When CrNbCSi (R3m, rhombohedral) (at p = 3 GPa) is calculated with MACE-MPA-0 (machine-learned potential), the mean atomic volume is 12.2 A^3/atom.
When a sheet of ScFeCl<sub>6</sub> (in-plane ε<sub>xx</sub> = ε<sub>yy</sub> = -1%) is calculated with DFT-PBE, the magnetization M is 0.62 μB per atom.
When ScB<sub>3</sub>N<sub>4</sub> (C2/m, monoclinic) is calculated with rev-vdW-DF2, the mean atomic volume is 10.0 A^3/atom.
When SnGe<sub>2</sub>SiO<sub>8</sub> (Imm2, orthorhombic) ((100) plane strained biaxially by +3%) is calculated with SCAN, the calculated energy gap is 1.74 eV.